Within transition-state theory on optB88-vdW//r2SCAN+rVV10, WCl5 adsorbed on a full inhibitor layer of (dimethylamino)trimethylsilane (bound by SiMe3(NMe2) + H* → SiC3H9* + C2H7N; 2.8 per nm²), less one molecule per cell, on a-SiO2 slab with 4.1 surface OH per nm² (1.45 nm² of surface per supercell) (remark: not checked against measurements; one patch of a glass that a learned potential made; the slab has a lower form; with estimated vibrations) is found to have an activation energy of non-dissociative desorption at 400 °C (Arrhenius) of 0.87 eV, a common logarithm of k_des in s⁻¹ for the molecularly adsorbed species leaving intact at 250 °C of 8.9, a common logarithm of k_des in s⁻¹ for the molecularly adsorbed species leaving intact at 400 °C of 10.8 and a common logarithm of k_des in s⁻¹ for the molecularly adsorbed species leaving intact at 550 °C of 12.0.
Bis(cyclopentadienyl)cobalt adsorbed on a-Si3N4 with 4.3 NH2/nm² and 4.3 NH/nm² (1.16 nm² of surface per supercell) was studied in transition-state theory on r2SCAN+rVV10 (remark: not checked against measurements; one patch of a glass that a learned potential made; the slab has a lower form), where its activation energy of non-dissociative desorption at 250 °C (Arrhenius) equals 0.62 eV, its log10 of the prefactor of molecular desorption in s⁻¹ at 250 °C equals 16.9, its common logarithm of k_des in s⁻¹ for the molecularly adsorbed species leaving intact at 150 °C equals 9.4, its common logarithm of k_des in s⁻¹ for the molecularly adsorbed species leaving intact at 250 °C equals 10.9, its common logarithm of k_des in s⁻¹ for the molecularly adsorbed species leaving intact at 350 °C equals 11.8 and its common logarithm of k_des in s⁻¹ for the molecularly adsorbed species leaving intact at 450 °C equals 12.5.
Within transition-state theory on rev-vdW-DF2//r2SCAN+rVV10, tetrakis(dimethylamido)hafnium adsorbed on bare Ru(0001) (1.01 nm² cell) (remark: this method missed its lab check on desorption; crowded by its periodic images) is found to have an activation energy of non-dissociative desorption at 250 °C (Arrhenius) of 3.23 eV, a common logarithm of k_des in s⁻¹ for the molecularly adsorbed species leaving intact at 150 °C of -14.8, a common logarithm of k_des in s⁻¹ for the molecularly adsorbed species leaving intact at 250 °C of -7.4, a common logarithm of k_des in s⁻¹ for the molecularly adsorbed species leaving intact at 350 °C of -2.5 and a common logarithm of k_des in s⁻¹ for the molecularly adsorbed species leaving intact at 450 °C of 1.1.
MoF6 adsorbed on a-HfO2 slab with 6.7 surface OH per nm² (1.19 nm² of surface per supercell) was studied in transition-state theory on optB88-vdW//r2SCAN+rVV10 (remark: not checked against measurements; includes a rearrangement of the surface; one patch of a glass that a learned potential made), where its activation energy of non-dissociative desorption at 250 °C (Arrhenius) equals 2.17 eV, its common logarithm of k_des in s⁻¹ for the molecularly adsorbed species leaving intact at 150 °C equals -8.5, its common logarithm of k_des in s⁻¹ for the molecularly adsorbed species leaving intact at 250 °C equals -3.5, its common logarithm of k_des in s⁻¹ for the molecularly adsorbed species leaving intact at 350 °C equals -0.1 and its common logarithm of k_des in s⁻¹ for the molecularly adsorbed species leaving intact at 450 °C equals 2.3.
Within transition-state theory on rev-vdW-DF2//r2SCAN+rVV10, MoOF4 adsorbed on a full inhibitor layer of (dimethylamino)trimethylsilane (bound by SiMe3(NMe2) + H* → SiC3H9* + C2H7N; 2.7 per nm²), less one molecule per cell, on a-Al2O3 slab with 7.2 surface OH per nm² (1.11 nm² of surface per supercell) (remark: not checked against measurements; one patch of a glass that a learned potential made; the slab has a lower form; with estimated vibrations) is found to have an activation energy of non-dissociative desorption at 400 °C (Arrhenius) of 1.18 eV, a common logarithm of k_des in s⁻¹ for the molecularly adsorbed species leaving intact at 250 °C of 6.1, a common logarithm of k_des in s⁻¹ for the molecularly adsorbed species leaving intact at 400 °C of 8.7 and a common logarithm of k_des in s⁻¹ for the molecularly adsorbed species leaving intact at 550 °C of 10.3.
Within transition-state theory on r2SCAN+rVV10, aniline adsorbed on pristine Cu(110) (1.08 nm² of surface per supercell) is found to have an activation energy of non-dissociative desorption at 250 °C (Arrhenius) of 1.62 eV, a log10 of the prefactor of molecular desorption in s⁻¹ at 250 °C of 18.0, a common logarithm of k_des in s⁻¹ for the molecularly adsorbed species leaving intact at 150 °C of -1.3, a common logarithm of k_des in s⁻¹ for the molecularly adsorbed species leaving intact at 250 °C of 2.4, a common logarithm of k_des in s⁻¹ for the molecularly adsorbed species leaving intact at 350 °C of 4.9 and a common logarithm of k_des in s⁻¹ for the molecularly adsorbed species leaving intact at 450 °C of 6.7.
MoCl5 adsorbed on a full inhibitor layer of benzenethiol (bound by PhSH → C6H5S* + ½ H2; 2.8 per nm²), less one molecule per cell, on pristine TiN(100) (1.78 nm² of surface per supercell) was studied in transition-state theory on rev-vdW-DF2//r2SCAN+rVV10 (remark: not checked against measurements; the inhibitors move aside, over an unknown barrier; with estimated vibrations), where its activation energy of non-dissociative desorption at 400 °C (Arrhenius) equals 4.71 eV, its common logarithm of k_des in s⁻¹ for the molecularly adsorbed species leaving intact at 250 °C equals -26.1, its common logarithm of k_des in s⁻¹ for the molecularly adsorbed species leaving intact at 400 °C equals -16.0 and its common logarithm of k_des in s⁻¹ for the molecularly adsorbed species leaving intact at 550 °C equals -9.6.
Within transition-state theory on r2SCAN+rVV10, HfCl4 adsorbed on a full inhibitor layer of pentanenitrile (bound by BuCN → C5H8N* + ½ H2; 2.7 per nm²) on pristine W(110) (1.48 nm² of surface per supercell) (remark: not checked against measurements; it binds more strongly between the inhibitors; rates may be too high at low temperature; with estimated vibrations) is found to have an activation energy of non-dissociative desorption at 250 °C (Arrhenius) of 0.42 eV, a log10 of the prefactor of molecular desorption in s⁻¹ at 250 °C of 16.5, a common logarithm of k_des in s⁻¹ for the molecularly adsorbed species leaving intact at 150 °C of 11.5, a common logarithm of k_des in s⁻¹ for the molecularly adsorbed species leaving intact at 250 °C of 12.5 and a common logarithm of k_des in s⁻¹ for the molecularly adsorbed species leaving intact at 350 °C of 13.1.
Within transition-state theory on optB88-vdW//r2SCAN+rVV10, MoCl5 adsorbed on a full inhibitor layer of tris(dimethylamino)(methyl)silane (bound by SiMe(NMe2)3 → SiC5H15N2* + C2H6N*; 1.3 per nm²), less one molecule per cell, on pristine Mo(110) (1.54 nm² of surface per supercell) (remark: not checked against measurements; its electronic state is in doubt; with estimated vibrations) is found to have an activation energy of non-dissociative desorption at 400 °C (Arrhenius) of 6.53 eV, a common logarithm of k_des in s⁻¹ for the molecularly adsorbed species leaving intact at 250 °C of -44.9, a common logarithm of k_des in s⁻¹ for the molecularly adsorbed species leaving intact at 400 °C of -30.8 and a common logarithm of k_des in s⁻¹ for the molecularly adsorbed species leaving intact at 550 °C of -22.0.